formula	symmetry	case	theory	remark	result
rutile magnesium fluoride	#136	As interstitial	r2SCAN with HSE06 band edges	a lower state may be missing; the host's gap may be too narrow	E(+/0) - E_VBM 6.28 eV; E_CBM - E(+/0) 3.19 eV; E(0/-) - E_VBM 6.88 eV; E_CBM - E(0/-) 2.59 eV; E(-/2-) - E_VBM 7.83 eV; E_CBM - E(-/2-) 1.63 eV
gas-phase reaction Si(NEtMe)4 + H2S → Si(NEtMe)3(SH) + HNEtMe	-	-	PBE0-D3(BJ)	not checked against measurements	molar enthalpy of reaction, Δ_rH_m, at 298 K -3.6 kJ/mol; reaction entropy at a temperature of 298 K and a pressure of 1 bar 45 J/(mol K)
the reaction chain-C6* → CCCCC* + C* on Ir(111)	-	chain-C6: a chain of bare carbon atoms	rev-vdW-DF2	this method missed its lab check	energy barrier for the surface reaction from the adsorbed initial state 1.43 eV
amorphous InGaZnO₄	-	O atom (bonded to 3 In and 1 Zn; 2.75 Å from the defect) at an O vacancy (charge +2; the missing O was bonded to 3 In and 1 Zn; nearest metals Zn at 1.7 Å, In at 2.2 Å, In at 2.3 Å, Ga at 3.1 Å and Ga at 3.3 Å)	r2SCAN	not checked against measurements; a learned potential made the glass; includes a lasting rearrangement of the glass; without the cell's charged background, about 0.2 eV higher per unit of positive charge; with the core hole its sign may differ	O 1s binding energy shift without final-state effects, relative to the O average in the defect-free film 0.08 eV; O 1s binding energy shift without final-state effects, relative to the same atom in the absence of the defect -0.04 eV
amorphous mixed oxide of indium, gallium and zinc in the atomic proportions 4:2:3	-	O atom (bonded to 1 In, 2 Ga and 1 Zn; 2.98 Å from the defect) at interstitial H (charge -1; as H on metal; nearest metals Zn at 1.6 Å, Zn at 2.0 Å, Ga at 2.5 Å, In at 3.2 Å and In at 3.2 Å)	r2SCAN	not checked against measurements; a learned potential made the glass; usually not the lowest form at this charge; without the cell's charged background, about 0.2 eV higher per unit of positive charge; with the core hole its sign may differ	O 1s binding energy shift without final-state effects, relative to the O average in the defect-free film 0.35 eV; O 1s binding energy shift without final-state effects, relative to the same atom in the absence of the defect -0.08 eV
the aqueous cleavage of the Si-O bond of Si(OSiH3)(OH)2-OSiH3 (a cluster model of SiO2) by OH⁻ with N(CH3)4⁺	-	3 further explicit waters, etchant at 1 mol/L, its parts already together, associative path	ωB97M-V/C-PCM//B3LYP-D4	this method missed its lab check	Gibbs energy of activation at 25 °C taken as the largest increase from the reactants or any preceding minimum 56.6 kJ/mol; log10 of the pseudo-first-order Eyring rate constant per bond in s⁻¹ at 25 °C and 1 mol/L preassociated etchant 2.9
bare Si(100), with buckled dimers (p(2×2))	-	surface Si atom (bonded to 3 Si, and to N of the adsorbate; 0.4 Å below the adsorbate-free surface's top heavy atom) beside intact adsorbed tBuNH2, coverage 0.85 per nm²	r2SCAN+rVV10	-	smallest bond length d(Si–Si) 2.36 angstrom; maximum bond distance r_max(Si–Si) 2.43 angstrom; d(Si–N_ads) 1.95 angstrom
an isolated pair of neutral Ca and Te atoms	-	lowest electronic state found, spin-unrestricted	scalar-relativistic r2SCAN	-	⟨S²⟩ at 0.6 Å 2.01; ⟨S²⟩ at 0.7 Å 2.01; ⟨S²⟩ at 0.8 Å 2.01; ⟨S²⟩ at 0.9 Å 2.00; ⟨S²⟩ at 1 Å 2.01; ⟨S²⟩ at 1.1 Å 2.01
2H-tungsten diselenide	-	Rh-on-W substitution, best-case growth conditions for incorporation, μ_Rh = -0.5 eV and μ_W = -0.76 eV with the elemental standard states as zero	r2SCAN+rVV10 with HSE06 band edges	the defect may not keep this charge in a larger cell; not checked against measurements	formation energy at the VBM for charge state +3 2.61 eV; formation energy at the VBM for charge state -3 6.60 eV
methylated amorphous SiO2 (a model of SiOCH), with 2.8 Si-CH3 and 1.4 OH per nm²	-	tris(acetylacetonato)ruthenium adsorbed on a full inhibitor layer of bis(dimethylamino)dimethylsilane (bound by SiMe2(NMe2)2 + H* → SiC4H12N* + C2H7N; 0.7 per nm²), 1.45 nm² cell, gas at 10 Pa	transition-state theory on optB88-vdW//r2SCAN+rVV10	not checked against measurements; crowded by its periodic images; one patch of a glass that a learned potential made; the slab may have a lower form; with estimated vibrations	log10 of the equilibrium site occupancy (fraction of sites) by the intact molecule at 250 °C, neglecting reactions -2.5
clean (111) surface of rhodium	-	Cl atom (bonded to Ti, and to Rh of the surface; one of 2 alike) of intact adsorbed TiCl4, at a coverage of 1.01/nm²	PBEsol ΔSCF on r2SCAN+rVV10 geometries	not checked against measurements	Cl 2p3/2 binding energy shift relative to Cl bonded to Ti in gas-phase TiCl₄ (work function of the adsorbate-free surface added) -2.34 eV
isolated Al⁰–Cu⁰ atom pair	-	zero of energy at infinitely separated atoms, lowest electronic state obtained	scalar-relativistic CCSD(T)	not checked against measurements	interaction energy ΔE_int at 1.1 Å 33.75 eV; interaction energy ΔE_int at 1.2 Å 21.42 eV; interaction energy ΔE_int at 1.3 Å 13.70 eV; interaction energy ΔE_int at 1.4 Å 8.395 eV; interaction energy ΔE_int at 1.5 Å 4.824 eV; interaction energy ΔE_int at 1.6 Å 2.362 eV
clean Ge(100)-p(2×2) with asymmetric dimers	-	etch step PF3(g) → F (on 1 Ge) + PF2 (on 1 Ge) (PF3 breaking its P-F bond), 1.28 nm² slab model	r2SCAN+rVV10	-	fluorine–phosphorus separation in the transition state for the bond that breaks 1.94 angstrom
B1 MgO with 2 substitutional Be on the Mg sublattice per 16-formula-unit supercell	-	one SQS realization, (111) film biaxially strained by -2%, symmetry P1	r2SCAN+rVV10	not checked against measurements	Mg-site ECoN 5.9; maximum Mg displacement from the ideal position 0.10 angstrom; maximum O displacement from the ideal position 0.18 angstrom
clean (110) surface of molybdenum	-	surface Mo atom (bonded to 10 Mo, and to O of the adsorbate; level with the adsorbate-free surface's top heavy atom; one of 3 alike) beside intact adsorbed EtCOOH, at a coverage of 0.89/nm²	r2SCAN ΔSCF on r2SCAN+rVV10 geometries	its lab check passed, but had no case like this	Mo 3d5/2 core-level binding energy (CLBE, Fermi-level reference, aligned to one measured peak) 227.85 eV; Mo 3d5/2 binding energy shift relative to the substrate peak -0.05 eV; Mo 3d5/2 initial-state shift vs. the substrate line 0.08 eV; final-state (screening) contribution to the Mo 3d5/2 binding energy shift from the substrate line -0.13 eV
wurtzite GaN with 25% Be and 25% Si on the cation sublattice	-	fully relaxed Ga₂₄Be₁₂Si₁₂N₄₈ supercell, one special quasi-random structure	PBEsol	not checked against measurements	electromechanical coupling coefficient k_t² 0.9 %
rock salt GaN with In on 4.17% of the cation sites	-	stress-free, one quasi-random Ga46In2N48 cell	HSE06 on r2SCAN+rVV10 geometries	not checked against measurements	ΔE_VBM with respect to the wurtzite phase (aligned at anion sites) 0.10 eV; lowest unoccupied level relative to that of the wurtzite phase, aligned at the anions -1.07 eV
vacancy-compensated In-doped Hf₀.₅Zr₀.₅O₂ (monoclinic, P21/c) with 12.5% In on cation sites and 3.12% vacancies on O sites	-	fully relaxed Hf₁₄Zr₁₄In₄O₆₂ supercell, one special quasi-random structure	HSE06 on r2SCAN+rVV10 geometries	not checked against measurements	E − E_Pca2_1 -60.2 meV per formula unit
gaseous Sb(vinyl)Cl2	-	name: dichloro(vinyl)antimony	ωB97X-D3(BJ)	-	centre-to-ligand Sb–C distance 2.104 angstrom; centre-to-ligand Sb–Cl distance 2.335 angstrom; θ(C–Sb–Cl) 95 °; θ(Cl–Sb–Cl) 96 °
aqueous cleavage of the Si-H bond of Si(SiH3)(PH2)(OH)-H (a cluster model of silicon with phosphorus) by OH⁻	-	3 additional explicit H₂O, etchant at 1 mol L⁻¹, associative reaction path	ωB97M-V/SMD//B3LYP-D4	this method missed its lab check	Gibbs energy of activation at 25 °C taken as the largest increase from the reactants or any preceding minimum 53.5 kJ/mol; log10 k (Eyring, per bond, k in s⁻¹, 25 °C, 1 M etchant) 3.4; log_10 of the per-bond second-order Eyring rate constant (M⁻¹ s⁻¹) at 25 °C in the dilute limit 6.3
tetragonal Pd₅TlP	#123	r²SCAN geometry	LAK + Boltzmann transport with a constant relaxation time	the same calculation in r2SCAN missed its lab check on Hall coefficients for a constant mean free path; the mean Hall coefficient's sign depends on the scattering that is assumed	ordinary RH at 295 K (H ∥ a, low-field limit, negative if electron-like) 0.896 ×10⁻¹⁰ m³/C; low-field ordinary RH (295 K, H ∥ c) 4.05 ×10⁻¹⁰ m³/C; orientationally averaged weak-field ordinary Hall coefficient at 295 K 1.95 ×10⁻¹⁰ m³/C
4H-SiC(0001), with one OH on each top Si atom	-	surface O atom (bonded to H and Si, and to Zr of the adsorbate; donating an H bond to O; level with the adsorbate-free surface's top heavy atom; one of 2 alike) beside reacted Zr(NMe2)4 (turned into C8H26N4Zr (with H2 from the slab, on O)), coverage 1.02 per nm²	r2SCAN on r2SCAN+rVV10 geometries	an idealized termination; other products may be lower	atoms-in-molecules (AIM) charge on O in the ground state -1.48 e; O Bader charge (core-hole state, incl. hole charge) -0.90 e; difference between the highest and lowest initial-state O 1s shifts of like atoms 0.20 eV
N-for-O substitution in amorphous Ga-Zn oxide with 2 Ga to every 1 Zn	-	charge +1, as N bonded to an O, with O bonded to Ga at 1.88 Å, Ga at 2.15 Å, and N bonded to Ga at 1.91 Å, Zn at 2.01 Å, Ga at 2.05 Å	r2SCAN	a learned potential made the glass	bond length d(O-N) 1.541 angstrom; harmonic frequency of the defect's highest localized mode with the host clamped 752 cm⁻¹; net Bader charge of that oxygen atom -0.92 e; net Bader charge of that nitrogen atom -0.91 e
orthorhombic Ru₂Si	#62	-	RPBE on rescaled r2SCAN geometries	not checked against measurements	bulk Sharvin conductance per unit area in the [010] direction at 300 K 0.739 ×10¹⁵ S/m²
monoclinic (P21/c) ZrO2 with La on 3.12% of the cation sites, Y on 3.12% of the cation sites and compensating vacancies on 1.56% of the O sites	-	stress-free, one quasi-random Zr30LaYO63 cell	PBEsol	not checked against measurements	orientationally averaged ε∞ 5.24
orthorhombic Ni₂Si (dinickel silicide)	#62	(001) surface, outer planes as cut: Ni/Si/Ni/Ni at depths of 0.0/0.6/1.0/1.9 Å, axes: 5.0 × 3.7 × 7.0 Å	r2SCAN+rVV10//rev-vdW-DF2	not checked against measurements	γ_surf 2.55 J/m2
tetragonal (P42/nmc) Hf0.75Zr0.25O2 with uncompensated vacancies on 3.12% of the O sites	-	stress-free, one quasi-random Hf24Zr8O62 cell	r2SCAN+rVV10	-	density ρ 9.451 g cm⁻³; effective polar phonon wavenumber 162 cm⁻¹
Si2N2O	Cmc21	Co on Si's site, in its lowest form at each charge	HSE06	the supercell may bias an open shell's anisotropy; not checked against measurements	lowest eigenvalue of the elastic dipole tensor in charge state -1, with the Fermi level at the VBM (positive for lattice expansion) 5.6 eV; elastic dipole tensor, middle principal component, q = -1, EF at VBM, positive if the defect expands the lattice 10.1 eV; elastic dipole tensor, max. principal value (q = -1, EF at VBM, > 0 for expansion) 12.7 eV
TiO₂:Si (rutile, 1 Si_Ti in 8 f.u.)	-	C2/m phase, (001) film, biaxial strain of -2%	PBEsol	not checked against measurements	minimum Γ-point optical phonon wavenumber (24-atom cell, without LO/TO splitting) 68 cm⁻¹; frequency of the hardest optical Γ mode in the 24-atom cell with no LO-TO correction 846 cm⁻¹
[Y(H₂O)₈]3+ + C₂H₃O₂- = [Y(C₂H₃O₂)(H₂O)₆]2+ + 2 H₂O (aqueous)	-	ligand, in any protonation state: acetate	r2SCAN-D4/SMD//B3LYP-D4 with no outer waters	the same calculation in ωB97M-V/SMD missed its lab check; the method's mean absolute error on like measurements is 8.8 log units	binding constant expressed as log10 K at 25 °C 8.1
amorphous mixed oxide of indium, gallium and zinc in the atomic proportions 4:1:1	-	O atom (bonded to 2 In and 1 Ga at 1.81 to 2.15 Å), sample 2, generated by quenching, no defect introduced	r2SCAN	such values missed their lab check; a learned potential made the glass	¹⁷O quadrupole coupling constant (C_Q) 5.83 MHz; η (EFG) 0.74
the gas-phase dissociative electron attachment e⁻ + WFCl → WF + Cl⁻	-	-	PBE0-D3(BJ)//ωB97X-D3(BJ)	not checked against measurements; includes a large, rough spin-orbit shift; a ground state's spin is unsure	thermodynamic threshold (T = 0 K) 1.05 eV